Computed values

Crystal; Method; Shortest Nb-Nb distance [Å]
the Σ9 (111)/(-1-15)[1-10] asymmetric tilt grain boundary in bcc Nb; r2SCAN; 2.53